Simulation summary

Task: estimate the DD-RSH-CAM result for Cr on Mg's site in MgAl2O4 spinel (Fd-3m).
Answer: nearest-neighbor Cr-O distance (charge state +4) 1.60 angstrom, distance of the Cr atom from the lattice site, charge +4 0.02 angstrom, nearest-neighbor Cr-O distance (charge state +3) 1.68 angstrom, distance of the Cr atom from the lattice site, charge +3 0.01 angstrom, nearest-neighbor Cr-O distance (charge state +2) 1.77 angstrom and distance of the Cr atom from the lattice site, charge +2 0.00 angstrom

Q: What does hybrid DFT (HSE06) give for an interstitial Cr atom in C-type scandia?
A: The nearest-neighbor Cr-O distance (charge state +4) is 1.87 angstrom, the nearest-neighbor Cr-O distance (charge state +3) is 1.99 angstrom, the nearest-neighbor Cr-O distance (charge state +2) is 2.04 angstrom, the nearest-neighbor Cr-O distance (charge state +1) is 2.11 angstrom and the nearest-neighbor Cr-O distance (charge state 0) is 2.15 angstrom.

Task: estimate the DD-RSH-CAM result for a Cr-for-La substitution in hexagonal lanthana (P-3m1).
Answer: nearest-neighbor Cr-O distance (charge state +3) 1.60 angstrom, distance of the Cr atom from the lattice site, charge +3 0.73 angstrom, nearest-neighbor Cr-O distance (charge state +2) 1.64 angstrom, distance of the Cr atom from the lattice site, charge +2 0.77 angstrom, nearest-neighbor Cr-O distance (charge state +1) 1.76 angstrom and distance of the Cr atom from the lattice site, charge +1 0.75 angstrom

Task: estimate the DFT (r2SCAN) result for a Cr-for-In substitution in indium gallium zinc oxide (R3m) (remark: this charge state isn't settled).
Answer: nearest-neighbor Cr-O distance (charge state 0) 2.04 angstrom and distance of the Cr atom from the lattice site, charge 0 0.02 angstrom

Q: What does DD-RSH-CAM give for Cr on Zr's site in ZrO2 (Pca21)?
A: The nearest-neighbor Cr-O distance (charge state +1) is 1.85 angstrom, the distance of the Cr atom from the lattice site, charge +1 is 0.36 angstrom, the nearest-neighbor Cr-O distance (charge state 0) is 1.77 angstrom, the distance of the Cr atom from the lattice site, charge 0 is 0.26 angstrom, the nearest-neighbor Cr-O distance (charge state -1) is 1.94 angstrom and the distance of the Cr atom from the lattice site, charge -1 is 0.29 angstrom.

Q: What does hybrid DFT (HSE06) give for a Cr-for-Ga substitution in beta-gallium(III) oxide (Wyckoff position 4i, 6-fold coordinated by O, average bond length 2.00 Å)?
A: The nearest-neighbor Cr-O distance (charge state +1) is 1.84 angstrom, the distance of the Cr atom from the lattice site, charge +1 is 0.03 angstrom, the nearest-neighbor Cr-O distance (charge state 0) is 1.96 angstrom and the distance of the Cr atom from the lattice site, charge 0 is 0.05 angstrom.

Q: What does hybrid DFT (HSE06) give for a Cr-for-Ti substitution in tetragonal perovskite BTO (remark: the perfect host is probably unstable at 0 K)?
A: The nearest-neighbor Cr-O distance (charge state -1) is 1.96 angstrom and the distance of the Cr atom from the lattice site, charge -1 is 0.08 angstrom.